Simulation summary

r2SCAN predicts that MgPuO4 (Cmmm, #65) has an elongation of the crystal's equilibrium form of 1.04, a flatness of the equilibrium crystal shape of 1.35, an area fraction of the dominant facet family in the Wulff shape of 32 %, an area-weighted mean surface energy from the Wulff construction of 0.861 J/m2, a formation energy E_f of 5 nm NPs of -2.688 eV/atom and a particle sphericity from the Wulff construction of 0.91.

r2SCAN predicts that LuScO2 (01-12) (R-3m, #166) (remark: on (01−12), next to Sc) has a dissociation barrier of adsorbed H2 (r2SCAN) of 0.00 eV and a DFT-r2SCAN transition-state energy for bond cleavage in H2 of -0.19 eV.

r2SCAN gives Fe4Al3Si (P4/mmm, #123) a crystallographic density D_x of 5.83 g cm⁻³, an energy above the convex hull of competing phases of 31 meV per atom, a cohesive energy of 4.50 eV/atom and an electronic DOS g(E_F) of 0.39 per eV per atom.

r2SCAN gives the (11-20) surface of Bi6MoO12 (R-3) an E_surf of 0.29 J/m2.